## Ca2 Sn1 Sr1 Te4 (111) (P2/m), outermost layer Ca2 Sn1 Sr1 Te4, subsurface Ca2 Sn1 Sr1 Te4
r²SCAN+rVV10 results
azimuthally averaged tensile surface stress: 0.5 N/m

## LaMg2Ni9 (R-3m), (0001) surface, ending in half a plane of Ni over Mg
r²SCAN results
azimuthally averaged tensile surface stress: 1.2 N/m

## NaBa2OsO6 (Fm-3m), (110) surface, ending in 2 O over NaBa2OsO2
r²SCAN results
azimuthally averaged tensile surface stress: 0.0 N/m

## Si3 Sr5 (112) (I4/mcm), outermost layer half a plane of Sr, subsurface Sr
r²SCAN results
azimuthally averaged tensile surface stress: 0.8 N/m